{"formula": "Sr3GeS4", "sg": "Pmn21", "xc": "HSE", "calculated minimum vertical gap between the valence and conduction bands [eV]": 2.77, "calculated band gap with SOC [eV]": 2.76}
{"formula": "C5H9N2O8Tb", "sg": "C2221", "xc": "HSE", "remark": "4f levels left out", "calculated minimum vertical gap between the valence and conduction bands [eV]": 6.43}
{"formula": "Bi2InRhO6", "sg": "P21/c", "xc": "HSE", "calculated minimum vertical gap between the valence and conduction bands [eV]": 2.23, "calculated band gap with SOC [eV]": 2.13, "calculated smallest same-k valence-to-conduction gap with SOC [eV]": 2.13}
{"formula": "ordered CaAs0.5P0.5", "sg": "R3m", "xc": "HSE", "calculated minimum vertical gap between the valence and conduction bands [eV]": 0.90, "calculated band gap with SOC [eV]": 0.49}